We ran ωB97M-V/SMD//B3LYP-D4 on the aqueous cleavage of the Sn-O bond of Sn(OH)3-OGa(OH)2(H2O) (a cluster model of an oxide of In, Ga, Zn or Sn, such as IGZO or ITO) by H3PO4 (3 additional explicit waters, etchant concentration 1 mol/L, via initial coordination of the entering group to the metal) (remark: this method missed its lab check; a lower path may exist; the metal has fewer neighbors than in many solids, so may react far more easily than its film; the metal may hold too few waters; ωB97M-V's barriers on metals are below measured ones; forms with a further bridge, which can be much lower, were left out) and found that its zero-point vibrational energy (ZPVE) contribution to the Gibbs energy of activation at 25 °C is 0.6 kJ mol⁻¹, its thermal enthalpy term ΔH‡_therm of the Gibbs energy of activation at 25 °C is -4.8 kJ mol⁻¹ and its contribution of the entropy of activation to ΔG‡ at 25 °C (−TΔS‡) is 10.0 kJ mol⁻¹.